DFT results

Within rev-vdW-DF2, the TS geometry for migration of atomic chlorine into the CoSi2(110) surface terminated by both Co and Si (1.2 Cl atoms per nm², between the lowest-energy site up to 2.15 Å below the surface and the lowest-energy site 2.15–4.3 Å below it) (remark: the saddle leads to a state with a displaced host atom) is found to have a maximum host-atom displacement of 0.82 Å and a host deformation energy of 3.69 eV.
atomic N on the stepped (321) facet of Mo (6 N* per cell, areal density 10.8 nm⁻², weakest-binding N at its minimum-energy site, other N* staying adsorbed) was studied in rev-vdW-DF2, where its maximum displacement of a substrate atom due to all N atoms in the supercell equals 1.09 Å and its substrate deformation energy per supercell caused by all its N atoms equals 4.87 eV.
Within rev-vdW-DF2, the transition state for diffusion of N into the Si-terminated C49-TiSi2(021) surface (axes a < c < b, the most weakly bound atom of an adsorbed layer of 4.9 N atoms/nm² (4 per cell), with the others left on the surface, between its most stable site up to 2.37 Å deep and that 2.37 to 4.73 Å deep) (remark: the real surface would probably be partly covered by its own adatoms) is found to have a maximum displacement of a substrate atom due to all N atoms in the supercell of 0.84 Å and a substrate deformation energy per supercell caused by all its N atoms of 3.04 eV.
H adsorbed on Ti(0001) (1.9 H/nm², most stable site) was studied in rev-vdW-DF2 (remark: magnetic, but relaxed without spin), where its maximum host-atom displacement equals 0.07 Å and its host deformation energy equals 0.03 eV.
Within rev-vdW-DF2, the transition state for diffusion of N into the Si-terminated ZrSi2(021) surface (axes c < a < b, the most weakly bound atom of an adsorbed layer of 4.9 N atoms/nm² (3 per cell), with the others left on the surface, between its most stable site on the surface and that up to 2.58 Å deep) (remark: the highest saddle may be that of a move along the surface) is found to have a maximum displacement of a substrate atom due to all N atoms in the supercell of 0.33 Å and a substrate deformation energy per supercell caused by all its N atoms of 1.38 eV.
Within rev-vdW-DF2, the transition state for diffusion of B into the Ru(10-11) surface (1.5 B atoms/nm², between its most stable site on the surface and that up to 2.15 Å deep) is found to have a maximum host-atom displacement of 0.86 Å and a host deformation energy of 1.48 eV.
Within rev-vdW-DF2, N adsorbed on Rh(100) (6 N* per cell, areal density 10.4 nm⁻², weakest-binding N at its minimum-energy site, other N* staying adsorbed) (remark: metastable, as a structure with two adatoms bonded lies lower) is found to have a maximum displacement of a substrate atom due to all N atoms in the supercell of 0.88 Å and a substrate deformation energy per supercell caused by all its N atoms of 3.96 eV.
the TS geometry for migration of atomic nitrogen into the Ti5Si3(0001) surface terminated by both Si and Ti (2.1 N atoms per nm², between the lowest-energy site up to 2.15 Å below the surface and the lowest-energy site 2.15–4.3 Å below it) was studied in rev-vdW-DF2, where its maximum host-atom displacement equals 0.60 Å and its host deformation energy equals 1.04 eV.